With r2SCAN+rVV10//rev-vdW-DF2, we obtain for the reaction MoCl4* → MoCl3* + Cl* on Mo(321) precovered with 12.6 NH per nm² (1.11 nm² cell) (remark: the same calculation in rev-vdW-DF2 missed its lab check on clean surfaces' barriers; any barrier to entering the layer is left out) an ETS relative to the gas-phase reactant of -3.91 eV.
Calculations on the reaction Rh(Me-amd)(CO)2* → Rh(Me-amd)(CO)* + CO* on Rh(111) precovered with 7.6 CO per nm² (1.57 nm² cell, Me-amd: N,N'-dimethylacetamidinate) with optB88-vdW//rev-vdW-DF2 (remark: the same calculation in rev-vdW-DF2 missed its lab check on clean surfaces' barriers; any barrier to entering the layer is left out; the top lies below the separated reactants or products) yield an ETS relative to the gas-phase reactant of -2.63 eV.
Calculations on the reaction Ru(dmpd)2* → Ru(dmpd)* + dmpd* on Ru(0001) precovered with 3.8 NH per nm² (1.59 nm² cell, dmpd: 2,4-dimethylpentadienyl) with rev-vdW-DF2 (remark: this method missed its lab check on clean surfaces' barriers; the path may rise further; any barrier to entering the layer is left out; only an estimate, as no saddle converged) yield an ETS relative to the gas-phase reactant of -0.33 eV.
With optB88-vdW//rev-vdW-DF2, we obtain for the elementary step Ir(hfac)(CO)₂* → Ir(hfac)(CO)* + CO* on B-precovered Ir(111) (23.0 B/nm²) (1.61 nm² cell, hfac: hexafluoroacetylacetonate) (remark: the same calculation in rev-vdW-DF2 missed its lab check on clean surfaces' barriers; the layer has a lower arrangement that the search missed; the surface itself rearranges; the layer rearranges into a higher form than its reference, and a lower one may exist; the search may have missed a lower arrangement of the layer) an ETS relative to the gas-phase reactant of -2.94 eV and a difference in gas-referenced transition-state energy between the covered and clean surfaces (covered − clean) of -0.40 eV.
With rev-vdW-DF2, we obtain for Ti(CH₃CH(CH₃)O)4* → Ti(CH₃CH(CH₃)O)3* + CH₃CH(CH₃)O* on Si-terminated C54-TiSi₂(111) with 13.2 H nm⁻² preadsorbed (simulation cell of 1.82 nm² in the surface plane) (remark: this method missed its lab check on clean surfaces' barriers; the layer has a lower arrangement that the search missed; the saddle has no imaginary mode on a rigid slab; the surface itself rearranges; the search may have missed a lower arrangement of the layer; may include a further rebuilding of the surface; any barrier to entering the layer is left out) an ETS relative to the gas-phase reactant of -0.50 eV.